Calculated properties

G0W0 from r2SCAN (with r2SCAN's spin-orbit coupling added) gives Sr₅As₂P₆ (C2/m) a theoretical least direct gap by G0W0 with spin-orbit coupling of 2.11 eV and a theoretical excess of the least direct gap over the band gap by G0W0 with spin-orbit coupling of 0.16 eV.
G0W0 from r2SCAN (with r2SCAN's spin-orbit coupling added) gives monoclinic Ba₂BiTaO₆ a theoretical least direct gap by G0W0 with spin-orbit coupling of 3.33 eV and a theoretical excess of the least direct gap over the band gap by G0W0 with spin-orbit coupling of 0.06 eV.
G0W0 from r2SCAN (with r2SCAN's spin-orbit coupling added) gives NaInCl₄ (C2/m) a theoretical least direct gap by G0W0 with spin-orbit coupling of 6.05 eV and a theoretical excess of the least direct gap over the band gap by G0W0 with spin-orbit coupling of 0.03 eV.
G0W0 from r2SCAN (with r2SCAN's spin-orbit coupling added) predicts that defect chalcopyrite ZnGa₂Se₄ has a theoretical least direct gap by G0W0 with spin-orbit coupling of 2.76 eV and a theoretical excess of the least direct gap over the band gap by G0W0 with spin-orbit coupling of 0.00 eV.
G0W0 from r2SCAN (with r2SCAN's spin-orbit coupling added) gives SnSi₂O₆ (C2/c) a theoretical least direct gap by G0W0 with spin-orbit coupling of 6.76 eV and a theoretical excess of the least direct gap over the band gap by G0W0 with spin-orbit coupling of 0.07 eV.
G0W0 from r2SCAN (with r2SCAN's spin-orbit coupling added) predicts that Bi₆MoO₁₂ (R3̄) has a theoretical least direct gap by G0W0 with spin-orbit coupling of 3.04 eV and a theoretical excess of the least direct gap over the band gap by G0W0 with spin-orbit coupling of 0.38 eV.
G0W0 from r2SCAN (with r2SCAN's spin-orbit coupling added) gives Cd₄SiSe₆ (Cc) a theoretical least direct gap by G0W0 with spin-orbit coupling of 2.05 eV and a theoretical excess of the least direct gap over the band gap by G0W0 with spin-orbit coupling of 0.00 eV.
G0W0 from r2SCAN (with r2SCAN's spin-orbit coupling added) gives SrAl2O4 (P21) a theoretical least direct gap by G0W0 with spin-orbit coupling of 7.41 eV and a theoretical excess of the least direct gap over the band gap by G0W0 with spin-orbit coupling of 0.09 eV.
G0W0 from r2SCAN (with r2SCAN's spin-orbit coupling added) gives MgSnP₂ (I4̄2d) a theoretical least direct gap by G0W0 with spin-orbit coupling of 2.32 eV and a theoretical excess of the least direct gap over the band gap by G0W0 with spin-orbit coupling of 0.00 eV.
G0W0 from r2SCAN (with r2SCAN's spin-orbit coupling added) predicts that KBa₄Sb₃O (I4/mcm) has a theoretical least direct gap by G0W0 with spin-orbit coupling of 2.05 eV and a theoretical excess of the least direct gap over the band gap by G0W0 with spin-orbit coupling of 0.06 eV.
G0W0 from r2SCAN (with r2SCAN's spin-orbit coupling added) predicts that InGa2As3 (Cc) has a theoretical least direct gap by G0W0 with spin-orbit coupling of 0.92 eV and a theoretical excess of the least direct gap over the band gap by G0W0 with spin-orbit coupling of 0.00 eV.
G0W0 from r2SCAN (with r2SCAN's spin-orbit coupling added) predicts that chalcopyrite AgAlSe2 (I-42d) has a theoretical least direct gap by G0W0 with spin-orbit coupling of 2.60 eV and a theoretical excess of the least direct gap over the band gap by G0W0 with spin-orbit coupling of 0.00 eV.
G0W0 from r2SCAN (with r2SCAN's spin-orbit coupling added) predicts that LaRhS₃ (Pnma) has a theoretical least direct gap by G0W0 with spin-orbit coupling of 1.46 eV and a theoretical excess of the least direct gap over the band gap by G0W0 with spin-orbit coupling of 0.07 eV.
G0W0 from r2SCAN (with r2SCAN's spin-orbit coupling added) gives BaCO₃ (R3m) a theoretical least direct gap by G0W0 with spin-orbit coupling of 7.92 eV and a theoretical excess of the least direct gap over the band gap by G0W0 with spin-orbit coupling of 0.18 eV.
G0W0 from r2SCAN (with r2SCAN's spin-orbit coupling added) gives Dion–Jacobson layered perovskite CsSr₂Nb₃O₁₀ a theoretical least direct gap by G0W0 with spin-orbit coupling of 3.78 eV and a theoretical excess of the least direct gap over the band gap by G0W0 with spin-orbit coupling of 0.50 eV.
G0W0 from r2SCAN (with r2SCAN's spin-orbit coupling added) predicts that Mg3ZnSe4 (P-43m) has a theoretical least direct gap by G0W0 with spin-orbit coupling of 3.88 eV and a theoretical excess of the least direct gap over the band gap by G0W0 with spin-orbit coupling of 0.00 eV.
G0W0 from r2SCAN (with r2SCAN's spin-orbit coupling added) gives BiScO₃ (R3c) a theoretical least direct gap by G0W0 with spin-orbit coupling of 4.17 eV and a theoretical excess of the least direct gap over the band gap by G0W0 with spin-orbit coupling of 0.11 eV.
G0W0 from r2SCAN (with r2SCAN's spin-orbit coupling added) predicts that Cs₂Hf₂O₅ (C2/m) has a theoretical least direct gap by G0W0 with spin-orbit coupling of 6.16 eV and a theoretical excess of the least direct gap over the band gap by G0W0 with spin-orbit coupling of 0.00 eV.
G0W0 from r2SCAN (with r2SCAN's spin-orbit coupling added) predicts that Sn₂Te₅ (C2/m) has a theoretical least direct gap by G0W0 with spin-orbit coupling of 0.82 eV and a theoretical excess of the least direct gap over the band gap by G0W0 with spin-orbit coupling of 0.41 eV.
G0W0 from r2SCAN (with r2SCAN's spin-orbit coupling added) gives Sr₂Zn₂As₃ (C2/m) a theoretical least direct gap by G0W0 with spin-orbit coupling of 0.86 eV and a theoretical excess of the least direct gap over the band gap by G0W0 with spin-orbit coupling of 0.06 eV.
G0W0 from r2SCAN (with r2SCAN's spin-orbit coupling added) predicts that AgMg₂AlSe₄ (I4̄2m) has a theoretical least direct gap by G0W0 with spin-orbit coupling of 3.46 eV and a theoretical excess of the least direct gap over the band gap by G0W0 with spin-orbit coupling of 0.04 eV.
G0W0 from r2SCAN (with r2SCAN's spin-orbit coupling added) predicts that CaGeSe₂ (Pm) has a theoretical least direct gap by G0W0 with spin-orbit coupling of 1.16 eV and a theoretical excess of the least direct gap over the band gap by G0W0 with spin-orbit coupling of 0.00 eV.
G0W0 from r2SCAN (with r2SCAN's spin-orbit coupling added) gives SrAl₄O₇ (C2/c) a theoretical least direct gap by G0W0 with spin-orbit coupling of 7.01 eV and a theoretical excess of the least direct gap over the band gap by G0W0 with spin-orbit coupling of 0.00 eV.
G0W0 from r2SCAN (with r2SCAN's spin-orbit coupling added) predicts that anti-K2NiF4-type Ca₄As₂O has a theoretical least direct gap by G0W0 with spin-orbit coupling of 2.72 eV and a theoretical excess of the least direct gap over the band gap by G0W0 with spin-orbit coupling of 0.24 eV.
G0W0 from r2SCAN (with r2SCAN's spin-orbit coupling added) predicts that CaSn2P2 (P63/mmc) has a theoretical least direct gap by G0W0 with spin-orbit coupling of 1.77 eV and a theoretical excess of the least direct gap over the band gap by G0W0 with spin-orbit coupling of 0.75 eV.
G0W0 from r2SCAN (with r2SCAN's spin-orbit coupling added) gives MgHgTe₂ (I4̄2d) a theoretical least direct gap by G0W0 with spin-orbit coupling of 1.68 eV and a theoretical excess of the least direct gap over the band gap by G0W0 with spin-orbit coupling of 0.00 eV.
G0W0 from r2SCAN (with r2SCAN's spin-orbit coupling added) predicts that Cs₂GeO₂ (P1̄) has a theoretical least direct gap by G0W0 with spin-orbit coupling of 3.55 eV and a theoretical excess of the least direct gap over the band gap by G0W0 with spin-orbit coupling of 0.00 eV.
G0W0 from r2SCAN (with r2SCAN's spin-orbit coupling added) gives Cd₂Zn₃S₅ (C2) a theoretical least direct gap by G0W0 with spin-orbit coupling of 3.00 eV and a theoretical excess of the least direct gap over the band gap by G0W0 with spin-orbit coupling of 0.00 eV.
G0W0 from r2SCAN (with r2SCAN's spin-orbit coupling added) gives PbGe₃Se₄ (Pm) a theoretical least direct gap by G0W0 with spin-orbit coupling of 1.45 eV and a theoretical excess of the least direct gap over the band gap by G0W0 with spin-orbit coupling of 0.43 eV.
G0W0 from r2SCAN (with r2SCAN's spin-orbit coupling added) predicts that CaLa₂Te₄ (I4̄2d) has a theoretical least direct gap by G0W0 with spin-orbit coupling of 1.97 eV and a theoretical excess of the least direct gap over the band gap by G0W0 with spin-orbit coupling of 0.00 eV.
G0W0 from r2SCAN (with r2SCAN's spin-orbit coupling added) gives CdBe₂Te₃ (Fdd2) a theoretical least direct gap by G0W0 with spin-orbit coupling of 2.85 eV and a theoretical excess of the least direct gap over the band gap by G0W0 with spin-orbit coupling of 0.00 eV.
G0W0 from r2SCAN (with r2SCAN's spin-orbit coupling added) predicts that Bi₃Ga₅O₁₂ (Ia3̄d) has a theoretical least direct gap by G0W0 with spin-orbit coupling of 4.39 eV and a theoretical excess of the least direct gap over the band gap by G0W0 with spin-orbit coupling of 0.18 eV.